Computed values

hexagonal SmPO4 | r²SCAN | vibrational free energy (50 K): 87 meV/atom | vibrational free energy (100 K): 85 meV/atom | vibrational free energy (200 K): 76 meV/atom | vibrational free energy (298 K): 61 meV/atom | vibrational free energy (600 K): -19 meV/atom | vibrational free energy (1000 K): -177 meV/atom
MgCdSe2 (I-42d) | r²SCAN+rVV10 | vibrational free energy (50 K): 28 meV/atom | vibrational free energy (100 K): 23 meV/atom | vibrational free energy (200 K): 0.0 meV/atom | vibrational free energy (298 K): -34 meV/atom | vibrational free energy (600 K): -181 meV/atom | vibrational free energy (1000 K): -434 meV/atom
C14 TaMn2 | r²SCAN | vibrational free energy (50 K): 35 meV/atom | vibrational free energy (100 K): 32 meV/atom | vibrational free energy (200 K): 17 meV/atom | vibrational free energy (298 K): -10 meV/atom | vibrational free energy (600 K): -132 meV/atom | vibrational free energy (1000 K): -354 meV/atom
cadmium oxide CdO (P6_3mc) | r²SCAN | vibrational free energy (50 K): 46 meV/atom | vibrational free energy (100 K): 42 meV/atom | vibrational free energy (200 K): 25 meV/atom | vibrational free energy (298 K): -1 meV/atom | vibrational free energy (600 K): -121 meV/atom | vibrational free energy (1000 K): -337 meV/atom
Ag1 In1 P2 Se6 (P-31c) | r²SCAN+rVV10 | vibrational free energy (50 K): 31 meV/atom | vibrational free energy (100 K): 25 meV/atom | vibrational free energy (200 K): 1 meV/atom | vibrational free energy (298 K): -34 meV/atom | vibrational free energy (600 K): -182 meV/atom | vibrational free energy (1000 K): -437 meV/atom
tin oxide SnO (Pmn2_1) | r²SCAN+rVV10 | vibrational free energy (50 K): 47 meV/atom | vibrational free energy (100 K): 43 meV/atom | vibrational free energy (200 K): 27 meV/atom | vibrational free energy (298 K): 1 meV/atom | vibrational free energy (600 K): -116 meV/atom | vibrational free energy (1000 K): -329 meV/atom
zirconium molybdenum oxide Zr2MoO6 (P-1) | r²SCAN+U | vibrational free energy (50 K): 70 meV/atom | vibrational free energy (100 K): 69 meV/atom | vibrational free energy (200 K): 63 meV/atom | vibrational free energy (298 K): 49 meV/atom | vibrational free energy (600 K): -28 meV/atom | vibrational free energy (1000 K): -186 meV/atom
Ag2HgSiSe2S2 (C2) | r²SCAN | vibrational free energy (50 K): 29 meV/atom | vibrational free energy (100 K): 22 meV/atom | vibrational free energy (200 K): -5 meV/atom | vibrational free energy (298 K): -42 meV/atom | vibrational free energy (600 K): -199 meV/atom | vibrational free energy (1000 K): -465 meV/atom
ordered Ca2Ge0.5Si0.5 (R-3m) | r²SCAN | vibrational free energy (50 K): 30 meV/atom | vibrational free energy (100 K): 26 meV/atom | vibrational free energy (200 K): 8 meV/atom | vibrational free energy (298 K): -22 meV/atom | vibrational free energy (600 K): -156 meV/atom | vibrational free energy (1000 K): -393 meV/atom
silver copper indium sulfide AgCuIn2S4 (I-4) | r²SCAN | vibrational free energy (50 K): 32 meV/atom | vibrational free energy (100 K): 27 meV/atom | vibrational free energy (200 K): 6 meV/atom | vibrational free energy (298 K): -26 meV/atom | vibrational free energy (600 K): -166 meV/atom | vibrational free energy (1000 K): -410 meV/atom
manganese cobalt germanide Mn2CoGe (Imm2) | r²SCAN | vibrational free energy (50 K): 33 meV/atom | vibrational free energy (100 K): 30 meV/atom | vibrational free energy (200 K): 14 meV/atom | vibrational free energy (298 K): -13 meV/atom | vibrational free energy (600 K): -139 meV/atom | vibrational free energy (1000 K): -366 meV/atom
Ge1 O4 U1 (I4_1/a) | r²SCAN+U | vibrational free energy (50 K): 67 meV/atom | vibrational free energy (100 K): 66 meV/atom | vibrational free energy (200 K): 56 meV/atom | vibrational free energy (298 K): 39 meV/atom | vibrational free energy (600 K): -48 meV/atom | vibrational free energy (1000 K): -219 meV/atom